Relaxed structures from a DFT study of these cases:
- the Σ5 (210)[001] symmetric tilt grain boundary in fcc Ir; pulled along its normal at 0 K with the lateral lattice held, 30-site bicrystal 3.9 Å across at its narrowest with boundaries 13 Å apart
- a perfect crystal of fcc Ir; pulled normal to (210) at 0 K with the lateral lattice held and no shear, in its smallest cell

They can include metastable forms, forms that only their symmetry keeps from distorting, and reference structures, such as a clean host or a free molecule. Many lattices were held, and may come from another functional. Learned potentials proposed many of the starting structures, and made any amorphous part.

A periodic cell (30 Ir atoms), relaxed in r2SCAN with the lattice held, which leaves a tensile stress of 20.5 GPa along z:
30
Lattice="3.8527 0 0 1.9263 4.3074 0 0 0 29.8522" pbc="T T T"
Ir 1.931 3.458 1.672
Ir 3.855 1.761 2.682
Ir 3.858 4.301 3.379
Ir 1.93 2.567 4.375
Ir 3.857 0.847 5.262
Ir 3.857 3.439 6.133
Ir 1.931 1.705 7.068
Ir 0.004 0.002 7.928
Ir 3.856 2.607 8.787
Ir 1.929 0.873 9.723
Ir 1.93 3.464 10.593
Ir 3.857 1.744 11.482
Ir 1.928 0.011 12.478
Ir 1.931 2.551 13.174
Ir 3.855 0.854 14.185
Ir 3.855 0.856 16.598
Ir 1.931 2.553 17.609
Ir 1.928 0.013 18.306
Ir 3.856 1.747 19.302
Ir 1.929 3.467 20.19
Ir 1.929 0.876 21.061
Ir 3.856 2.61 21.996
Ir 0.003 0.006 22.856
Ir 1.93 1.709 23.715
Ir 3.857 3.443 24.651
Ir 3.857 0.852 25.521
Ir 1.93 2.571 26.409
Ir 3.858 4.305 27.405
Ir 3.856 1.765 28.102
Ir 1.932 3.461 29.112

A periodic cell (30 Ir atoms), relaxed in r2SCAN with the lattice held, which leaves a tensile stress of 27.6 GPa along z:
30
Lattice="3.8527 0 0 1.9263 4.3074 0 0 0 30.6518" pbc="T T T"
Ir 1.93 3.455 1.72
Ir 3.854 1.771 2.818
Ir 1.931 0.001 3.487
Ir 1.929 2.575 4.525
Ir 3.855 0.847 5.425
Ir 3.856 3.44 6.321
Ir 1.929 1.707 7.258
Ir 0.002 0.001 8.136
Ir 3.854 2.604 9.014
Ir 1.927 0.871 9.952
Ir 1.928 3.463 10.847
Ir 3.854 1.735 11.748
Ir 1.926 0.002 12.784
Ir 1.93 2.538 13.455
Ir 3.853 0.855 14.553
Ir 3.854 0.857 17.046
Ir 1.931 2.54 18.145
Ir 1.927 0.003 18.814
Ir 3.856 1.736 19.851
Ir 1.929 3.464 20.752
Ir 1.928 0.872 21.647
Ir 3.855 2.604 22.585
Ir 0.003 0.002 23.463
Ir 1.93 1.707 24.341
Ir 3.857 3.439 25.279
Ir 3.856 0.847 26.174
Ir 1.929 2.575 27.075
Ir 1.931 0.001 28.111
Ir 3.854 1.771 28.781
Ir 1.93 3.455 29.879

A periodic cell (30 Ir atoms), relaxed in r2SCAN with the lattice held, which leaves a tensile stress of 32.2 GPa along z:
30
Lattice="3.8527 0 0 1.9263 4.3074 0 0 0 31.4514" pbc="T T T"
Ir 1.932 3.475 1.802
Ir 3.856 1.794 2.97
Ir 1.933 0.025 3.592
Ir 1.93 2.58 4.708
Ir 3.857 0.846 5.599
Ir 3.857 3.441 6.525
Ir 1.931 1.706 7.456
Ir 1.93 4.306 8.351
Ir 3.856 2.598 9.247
Ir 1.93 0.864 10.177
Ir 1.93 3.458 11.104
Ir 3.857 1.725 11.994
Ir 3.853 4.279 13.114
Ir 1.93 2.51 13.733
Ir 3.854 0.828 14.901
Ir 3.852 0.83 17.526
Ir 1.928 2.511 18.693
Ir 3.851 4.28 19.315
Ir 3.854 1.725 20.43
Ir 1.927 3.458 21.322
Ir 1.926 0.864 22.248
Ir 3.853 2.598 23.179
Ir 1.927 4.306 24.074
Ir 1.928 1.706 24.97
Ir 3.855 3.44 25.9
Ir 3.854 0.846 26.827
Ir 1.927 2.579 27.717
Ir 1.931 0.026 28.837
Ir 3.853 1.794 29.457
Ir 1.931 3.475 30.625

A periodic cell (30 Ir atoms), relaxed in PBEsol with the lattice held, which leaves a tensile stress of 28.5 GPa along z:
30
Lattice="3.8338 0 0 1.9169 4.2864 0 0 0 30.5019" pbc="T T T"
Ir 0.951 1.28 1.709
Ir 4.782 3.883 2.791
Ir 2.869 2.127 3.479
Ir 0.95 0.408 4.488
Ir 4.784 2.977 5.389
Ir 2.867 1.269 6.276
Ir 2.867 3.833 7.205
Ir 4.783 2.136 8.084
Ir 2.866 0.439 8.964
Ir 2.866 3.003 9.892
Ir 0.95 1.295 10.78
Ir 4.784 3.864 11.681
Ir 2.865 2.145 12.69
Ir 0.951 0.389 13.378
Ir 4.782 2.991 14.46
Ir 4.781 2.991 16.96
Ir 0.95 0.389 18.042
Ir 2.863 2.144 18.73
Ir 4.783 3.864 19.739
Ir 0.949 1.295 20.639
Ir 2.865 3.002 21.527
Ir 2.865 0.438 22.456
Ir 4.783 2.136 23.335
Ir 2.867 3.833 24.215
Ir 2.867 1.269 25.143
Ir 4.783 2.977 26.031
Ir 0.949 0.408 26.932
Ir 2.868 2.128 27.942
Ir 4.782 3.884 28.629
Ir 0.951 1.282 29.711

A periodic cell (30 Ir atoms), relaxed in PBEsol with the lattice held, which leaves a tensile stress of 33.0 GPa along z:
30
Lattice="3.8338 0 0 1.9169 4.2864 0 0 0 31.2976" pbc="T T T"
Ir 0.948 1.285 1.809
Ir 4.779 3.892 2.952
Ir 2.866 2.136 3.611
Ir 0.946 0.408 4.67
Ir 4.78 2.972 5.565
Ir 2.864 1.266 6.48
Ir 2.864 3.831 7.402
Ir 4.78 2.132 8.298
Ir 2.862 0.432 9.194
Ir 2.862 2.997 10.117
Ir 0.946 1.291 11.03
Ir 4.78 3.854 11.928
Ir 2.861 2.127 12.986
Ir 0.947 0.371 13.645
Ir 4.778 2.979 14.789
Ir 4.778 2.981 17.45
Ir 0.948 0.374 18.594
Ir 2.861 2.13 19.254
Ir 4.781 3.857 20.312
Ir 0.947 1.294 21.209
Ir 2.863 2.999 22.122
Ir 2.863 0.435 23.045
Ir 4.781 2.135 23.941
Ir 2.865 3.834 24.837
Ir 2.865 1.269 25.759
Ir 4.782 2.975 26.674
Ir 0.947 0.411 27.569
Ir 2.867 2.139 28.628
Ir 4.78 3.894 29.288
Ir 0.948 1.287 30.43

A periodic cell (30 Ir atoms), relaxed in RPBE with the lattice held, which leaves a tensile stress of 17.5 GPa along z:
30
Lattice="3.888 0 0 1.944 4.347 0 0 0 30.1263" pbc="T T T"
Ir 1.939 3.484 0.681
Ir 3.881 1.768 1.703
Ir 3.884 4.333 2.405
Ir 1.938 2.584 3.409
Ir 3.882 0.848 4.305
Ir 3.883 3.462 5.181
Ir 1.938 1.713 6.121
Ir 5.825 4.341 6.99
Ir 3.881 2.622 7.859
Ir 1.936 0.872 8.799
Ir 1.937 3.487 9.675
Ir 3.882 1.751 10.571
Ir 1.935 0.001 11.575
Ir 1.938 2.567 12.277
Ir 3.879 0.851 13.3
Ir 3.879 0.852 15.744
Ir 1.937 2.568 16.766
Ir 1.934 0.003 17.469
Ir 3.881 1.752 18.472
Ir 1.936 3.488 19.369
Ir 1.936 0.874 20.245
Ir 3.88 2.623 21.184
Ir 5.825 4.342 22.053
Ir 1.937 1.715 22.922
Ir 3.882 3.464 23.862
Ir 3.881 0.849 24.738
Ir 1.937 2.586 25.634
Ir 3.883 4.335 26.638
Ir 3.88 1.769 27.34
Ir 1.939 3.486 28.363

A periodic cell (30 Ir atoms), relaxed in RPBE with the lattice held, which leaves a tensile stress of 23.8 GPa along z:
30
Lattice="3.888 0 0 1.944 4.347 0 0 0 30.9333" pbc="T T T"
Ir 1.935 3.48 0.708
Ir 3.876 1.776 1.82
Ir 3.88 4.338 2.498
Ir 1.933 2.591 3.539
Ir 3.877 0.848 4.447
Ir 3.878 3.463 5.346
Ir 1.934 1.715 6.289
Ir 5.821 4.341 7.176
Ir 3.877 2.619 8.065
Ir 1.933 0.871 9.005
Ir 1.933 3.486 9.905
Ir 3.878 1.743 10.814
Ir 3.876 4.342 11.858
Ir 1.935 2.556 12.533
Ir 3.876 0.852 13.645
Ir 3.875 0.852 16.175
Ir 1.934 2.555 17.287
Ir 3.875 4.34 17.963
Ir 3.877 1.741 19.006
Ir 1.932 3.484 19.915
Ir 1.932 0.869 20.814
Ir 3.876 2.617 21.755
Ir 5.821 4.338 22.644
Ir 1.934 1.712 23.531
Ir 3.878 3.46 24.472
Ir 3.877 0.844 25.372
Ir 1.933 2.588 26.28
Ir 3.879 4.336 27.325
Ir 3.876 1.774 28
Ir 1.935 3.478 29.112

A periodic cell (30 Ir atoms), relaxed in RPBE with the lattice held, which leaves a tensile stress of 27.5 GPa along z:
30
Lattice="3.888 0 0 1.944 4.347 0 0 0 31.7402" pbc="T T T"
Ir 1.943 3.502 0.777
Ir 3.885 1.798 1.95
Ir 1.944 0.015 2.586
Ir 1.941 2.597 3.7
Ir 3.885 0.85 4.597
Ir 3.886 3.468 5.524
Ir 1.942 1.72 6.457
Ir 5.829 4.343 7.362
Ir 3.884 2.62 8.268
Ir 1.94 0.872 9.203
Ir 1.941 3.49 10.127
Ir 3.885 1.743 11.026
Ir 3.882 4.326 12.136
Ir 1.941 2.543 12.775
Ir 3.882 0.84 13.947
Ir 3.883 0.841 16.649
Ir 1.941 2.545 17.822
Ir 3.881 4.328 18.459
Ir 3.885 1.746 19.571
Ir 1.941 3.493 20.468
Ir 1.94 0.876 21.395
Ir 3.884 2.624 22.329
Ir 3.885 0 23.234
Ir 1.942 1.723 24.139
Ir 3.885 3.471 25.073
Ir 3.885 0.854 26
Ir 1.941 2.601 26.898
Ir 1.944 0.018 28.007
Ir 3.884 1.801 28.646
Ir 1.943 3.505 29.819

A periodic cell (1 Ir atom), relaxed in r2SCAN with the lattice held, which leaves a compressive stress of 0.1 GPa along z:
1
Lattice="1.9263 -0.8615 -1.723 0 -2.5844 -0.8615 -1.9263 1.723 -0.8615" pbc="T T T"
Ir 0 0 0

A periodic cell (1 Ir atom), relaxed in r2SCAN with the lattice held, which leaves a tensile stress of 17.7 GPa along z:
1
Lattice="1.9263 -0.8615 -1.7747 0 -2.5844 -0.8873 -1.9263 1.723 -0.8873" pbc="T T T"
Ir 0 0 0

A periodic cell (1 Ir atom), relaxed in r2SCAN with the lattice held, which leaves a tensile stress of 30.8 GPa along z:
1
Lattice="1.9263 -0.8615 -1.8263 0 -2.5844 -0.9132 -1.9263 1.723 -0.9132" pbc="T T T"
Ir 0 0 0

A periodic cell (1 Ir atom), relaxed in r2SCAN with the lattice held, which leaves a tensile stress of 39.9 GPa along z:
1
Lattice="1.9263 -0.8615 -1.878 0 -2.5844 -0.939 -1.9263 1.723 -0.939" pbc="T T T"
Ir 0 0 0

A periodic cell (1 Ir atom), relaxed in r2SCAN with the lattice held, which leaves a tensile stress of 45.4 GPa along z:
1
Lattice="1.9263 -0.8615 -1.9297 0 -2.5844 -0.9649 -1.9263 1.723 -0.9649" pbc="T T T"
Ir 0 0 0

A periodic cell (1 Ir atom), relaxed in r2SCAN with the lattice held, which leaves a tensile stress of 47.9 GPa along z:
1
Lattice="1.9263 -0.8615 -1.9814 0 -2.5844 -0.9907 -1.9263 1.723 -0.9907" pbc="T T T"
Ir 0 0 0

A periodic cell (1 Ir atom), relaxed in r2SCAN with the lattice held, which leaves a tensile stress of 48.1 GPa along z:
1
Lattice="1.9263 -0.8615 -2.0848 0 -2.5844 -1.0424 -1.9263 1.723 -1.0424" pbc="T T T"
Ir 0 0 0

A periodic cell (1 Ir atom), relaxed in r2SCAN with the lattice held, which leaves a tensile stress of 48.0 GPa along z:
1
Lattice="1.9263 -0.8615 -2.1365 0 -2.5844 -1.0682 -1.9263 1.723 -1.0682" pbc="T T T"
Ir 0 0 0

A periodic cell (1 Ir atom), relaxed in r2SCAN with the lattice held, which leaves a tensile stress of 48.1 GPa along z:
1
Lattice="1.9263 -0.8615 -2.1882 0 -2.5844 -1.0941 -1.9263 1.723 -1.0941" pbc="T T T"
Ir 0 0 0

A periodic cell (1 Ir atom), relaxed in r2SCAN with the lattice held, which leaves a tensile stress of 48.2 GPa along z:
1
Lattice="1.9263 -0.8615 -2.0589 0 -2.5844 -1.0295 -1.9263 1.723 -1.0295" pbc="T T T"
Ir 0 0 0

A periodic cell (1 Ir atom), relaxed in r2SCAN with the lattice held, which leaves a tensile stress of 48.3 GPa along z:
1
Lattice="1.9263 -0.8615 -2.046 0 -2.5844 -1.023 -1.9263 1.723 -1.023" pbc="T T T"
Ir 0 0 0

A periodic cell (1 Ir atom), relaxed in PBEsol with the lattice held, which leaves a compressive stress of 0.1 GPa along z:
1
Lattice="1.9169 -0.8573 -1.7145 0 -2.5718 -0.8573 -1.9169 1.7145 -0.8573" pbc="T T T"
Ir 0 0 0

A periodic cell (1 Ir atom), relaxed in PBEsol with the lattice held, which leaves a tensile stress of 18.2 GPa along z:
1
Lattice="1.9169 -0.8573 -1.766 0 -2.5718 -0.883 -1.9169 1.7145 -0.883" pbc="T T T"
Ir 0 0 0

A periodic cell (1 Ir atom), relaxed in PBEsol with the lattice held, which leaves a tensile stress of 31.8 GPa along z:
1
Lattice="1.9169 -0.8573 -1.8174 0 -2.5718 -0.9087 -1.9169 1.7145 -0.9087" pbc="T T T"
Ir 0 0 0

A periodic cell (1 Ir atom), relaxed in PBEsol with the lattice held, which leaves a tensile stress of 41.3 GPa along z:
1
Lattice="1.9169 -0.8573 -1.8688 0 -2.5718 -0.9344 -1.9169 1.7145 -0.9344" pbc="T T T"
Ir 0 0 0

A periodic cell (1 Ir atom), relaxed in PBEsol with the lattice held, which leaves a tensile stress of 47.2 GPa along z:
1
Lattice="1.9169 -0.8573 -1.9203 0 -2.5718 -0.9601 -1.9169 1.7145 -0.9601" pbc="T T T"
Ir 0 0 0

A periodic cell (1 Ir atom), relaxed in PBEsol with the lattice held, which leaves a tensile stress of 49.9 GPa along z:
1
Lattice="1.9169 -0.8573 -1.9717 0 -2.5718 -0.9859 -1.9169 1.7145 -0.9859" pbc="T T T"
Ir 0 0 0

A periodic cell (1 Ir atom), relaxed in PBEsol with the lattice held, which leaves a tensile stress of 50.5 GPa along z:
1
Lattice="1.9169 -0.8573 -2.0232 0 -2.5718 -1.0116 -1.9169 1.7145 -1.0116" pbc="T T T"
Ir 0 0 0

A periodic cell (1 Ir atom), relaxed in PBEsol with the lattice held, which leaves a tensile stress of 50.4 GPa along z:
1
Lattice="1.9169 -0.8573 -2.0746 0 -2.5718 -1.0373 -1.9169 1.7145 -1.0373" pbc="T T T"
Ir 0 0 0

A periodic cell (1 Ir atom), relaxed in PBEsol with the lattice held, which leaves a tensile stress of 50.5 GPa along z:
1
Lattice="1.9169 -0.8573 -2.126 0 -2.5718 -1.063 -1.9169 1.7145 -1.063" pbc="T T T"
Ir 0 0 0

A periodic cell (1 Ir atom), relaxed in PBEsol with the lattice held, which leaves a tensile stress of 50.7 GPa along z:
1
Lattice="1.9169 -0.8573 -2.1775 0 -2.5718 -1.0887 -1.9169 1.7145 -1.0887" pbc="T T T"
Ir 0 0 0

A periodic cell (1 Ir atom), relaxed in PBEsol with the lattice held, which leaves a tensile stress of 50.7 GPa along z:
1
Lattice="1.9169 -0.8573 -2.2803 0 -2.5718 -1.1402 -1.9169 1.7145 -1.1402" pbc="T T T"
Ir 0 0 0

A periodic cell (1 Ir atom), relaxed in PBEsol with the lattice held, which leaves a tensile stress of 50.5 GPa along z:
1
Lattice="1.9169 -0.8573 -2.3318 0 -2.5718 -1.1659 -1.9169 1.7145 -1.1659" pbc="T T T"
Ir 0 0 0

A periodic cell (1 Ir atom), relaxed in PBEsol with the lattice held, which leaves a tensile stress of 50.3 GPa along z:
1
Lattice="1.9169 -0.8573 -2.3832 0 -2.5718 -1.1916 -1.9169 1.7145 -1.1916" pbc="T T T"
Ir 0 0 0

A periodic cell (1 Ir atom), relaxed in PBEsol with the lattice held, which leaves a tensile stress of 50.7 GPa along z:
1
Lattice="1.9169 -0.8573 -2.2418 0 -2.5718 -1.1209 -1.9169 1.7145 -1.1209" pbc="T T T"
Ir 0 0 0

A periodic cell (1 Ir atom), relaxed in RPBE with the lattice held, which leaves a compressive stress of 0.0 GPa along z:
1
Lattice="1.944 -0.8694 -1.7388 0 -2.6082 -0.8694 -1.944 1.7388 -0.8694" pbc="T T T"
Ir 0 0 0

A periodic cell (1 Ir atom), relaxed in RPBE with the lattice held, which leaves a tensile stress of 15.7 GPa along z:
1
Lattice="1.944 -0.8694 -1.791 0 -2.6082 -0.8955 -1.944 1.7388 -0.8955" pbc="T T T"
Ir 0 0 0

A periodic cell (1 Ir atom), relaxed in RPBE with the lattice held, which leaves a tensile stress of 27.3 GPa along z:
1
Lattice="1.944 -0.8694 -1.8431 0 -2.6082 -0.9216 -1.944 1.7388 -0.9216" pbc="T T T"
Ir 0 0 0

A periodic cell (1 Ir atom), relaxed in RPBE with the lattice held, which leaves a tensile stress of 35.2 GPa along z:
1
Lattice="1.944 -0.8694 -1.8953 0 -2.6082 -0.9476 -1.944 1.7388 -0.9476" pbc="T T T"
Ir 0 0 0

A periodic cell (1 Ir atom), relaxed in RPBE with the lattice held, which leaves a tensile stress of 40.0 GPa along z:
1
Lattice="1.944 -0.8694 -1.9474 0 -2.6082 -0.9737 -1.944 1.7388 -0.9737" pbc="T T T"
Ir 0 0 0

A periodic cell (1 Ir atom), relaxed in RPBE with the lattice held, which leaves a tensile stress of 42.1 GPa along z:
1
Lattice="1.944 -0.8694 -1.9996 0 -2.6082 -0.9998 -1.944 1.7388 -0.9998" pbc="T T T"
Ir 0 0 0

A periodic cell (1 Ir atom), relaxed in RPBE with the lattice held, which leaves a tensile stress of 42.4 GPa along z:
1
Lattice="1.944 -0.8694 -2.1039 0 -2.6082 -1.052 -1.944 1.7388 -1.052" pbc="T T T"
Ir 0 0 0

A periodic cell (1 Ir atom), relaxed in RPBE with the lattice held, which leaves a tensile stress of 42.3 GPa along z:
1
Lattice="1.944 -0.8694 -2.1561 0 -2.6082 -1.078 -1.944 1.7388 -1.078" pbc="T T T"
Ir 0 0 0

A periodic cell (1 Ir atom), relaxed in RPBE with the lattice held, which leaves a tensile stress of 42.4 GPa along z:
1
Lattice="1.944 -0.8694 -2.2083 0 -2.6082 -1.1041 -1.944 1.7388 -1.1041" pbc="T T T"
Ir 0 0 0

A periodic cell (1 Ir atom), relaxed in RPBE with the lattice held, which leaves a tensile stress of 42.4 GPa along z:
1
Lattice="1.944 -0.8694 -2.0779 0 -2.6082 -1.0389 -1.944 1.7388 -1.0389" pbc="T T T"
Ir 0 0 0

A periodic cell (1 Ir atom), relaxed in RPBE with the lattice held, which leaves a tensile stress of 42.5 GPa along z:
1
Lattice="1.944 -0.8694 -2.0648 0 -2.6082 -1.0324 -1.944 1.7388 -1.0324" pbc="T T T"
Ir 0 0 0
